intermetallic Ca₃Rh₈In in R3m, rhombohedral, point defect Pt_Rh (site 2 of 4), 1 in 32 / AM05 (remark: doubtful: it includes the strain energy of another functional's geometry) / substitution energy -1.01 eV
phenacite-type Ge₃N₄, point defect Cu_Ge, 1 in 18 / PBEsol / substitution energy 4.85 eV
Sn2GeSi2 in C2/m, Al substituting for Ge, 1 in 6 / MACE-MPA-0 (machine-learned potential) / substitution energy 0.42 eV
intermetallic Rh₅Al in Cmmm, orthorhombic, point defect Zn_Al, 1 in 6 / PBEsol / substitution energy 1.43 eV
Ga₄InBP₆ in P3m1, trigonal, point defect Sn_P (site 5 of 6), 1 in 24 / r2SCAN (remark: doubtful) / substitution energy 2.53 eV
ordered CdS₀.₂₅Se₀.₂₅Te₀.₅ in Amm2, orthorhombic, point defect I_Se, 1 in 4 / r2SCAN / substitution energy 0.96 eV
D022 TaAl3 in I4/mmm, Au substituting for Al (site 1 of 2), 1 in 27 / PBEsol / substitution energy 0.47 eV
Sc₂SbTe in P4/mmm, tetragonal, point defect S_Te, 1 in 8 / r2SCAN / substitution energy -1.40 eV
Cd₂PbSTe₂ in P3m1, trigonal, point defect Hg_Cd (next to 4 Te), 1 in 8 / PET-OMat-S (machine-learned potential) / substitution energy 0.63 eV
YRhGa in Pnma, Zn substituting for Ga, 1 in 8 / vdW-DF (remark: doubtful: it includes the strain energy of another functional's geometry) / substitution energy 0.13 eV
CrB-type ScSi, point defect Ta_Sc, 1 in 14 / HSE06 / substitution energy 0.87 eV
SiO2 in P1, Br substituting for O (site 3 of 8), 1 in 32 / r2SCAN (remark: doubtful: it includes the strain energy of another functional's geometry) / substitution energy 5.50 eV